Sc3AsTe3 [P63/m] by r²SCAN+rVV10 (remark: may be too low, without LO-TO splitting) → upper limit of the phonon spectrum 284 cm^-1
cesium sodium mercury fluoride (Cs2NaHgF6) [Fm-3m, cubic] by DFT-r2SCAN (remark: has imaginary modes; may be too low, without LO-TO splitting) → upper limit of the phonon spectrum 417 cm^-1
NH4Cu(HSeO3)2Cl [Pnma, orthorhombic] by DFT-r2SCAN (remark: has imaginary modes) → upper limit of the phonon spectrum 3417 cm^-1, highest zone-centre LO frequency 3417 cm^-1
strontium silver oxide (SrAgO2) [C2/m, monoclinic] by DFT-r2SCAN → upper limit of the phonon spectrum 571 cm^-1, highest zone-centre LO frequency 571 cm^-1, mean vibrational frequency 250 cm^-1, first-moment Debye temperature 479 K, largest gap in the vibrational density of states (VDOS) 32 cm^-1, ZPE 46.4 meV per atom